Calculated properties

the reaction MoO2(acac)2* → MoO2(acac)* + acac* on Mo(110) precovered with 4.6 H per nm², 1.75 nm² cell, acac: acetylacetonate / rev-vdW-DF2 (remark: this method missed its lab check on clean surfaces' barriers; the barrier may be too high, as the path starts above the reactants' lowest state; only an estimate, as no saddle converged; further bonds break past the saddle) / energy of the transition state relative to the gas-phase reactant -4.91 eV / energy of the transition state less that on the clean surface, both relative to the gas 1.04 eV
reaction Ru(Me-amd)2(CO)2* → Ru(Me-amd)2(CO)* + CO* on Ru(10-15) precovered with 5.9 NH per nm², 1.69 nm² cell, Me-amd: N,N'-dimethylacetamidinate / optB88-vdW//rev-vdW-DF2 (remark: the same calculation in rev-vdW-DF2 missed its lab check on clean surfaces' barriers; the layer rearranges into a higher form than its reference, and a lower one may exist; the search may have missed a lower arrangement of the layer; any barrier to entering the layer is left out) / energy of the transition state relative to the gas-phase reactant -2.49 eV
(CH₃)₂NNH₂* dissociation into N(CH₃)₂* and NH₂* on Ir(111) with 7.8 preadsorbed CO per nm², 1.03 nm² cell / RPBE//rev-vdW-DF2 (remark: the layer rearranges into a higher form than its reference, and a lower one may exist; any barrier to entering the layer is left out) / energy of the transition state relative to the gas-phase reactant 1.95 eV
the reaction Rh(CH2CHCH2)3* → Rh(CH2CHCH2)2* + CH2CHCH2* on Rh(211) precovered with 7.9 NH per nm², 1.78 nm² cell / rev-vdW-DF2 (remark: this method missed its lab check on clean surfaces' barriers) / energy of the transition state relative to the gas-phase reactant -1.56 eV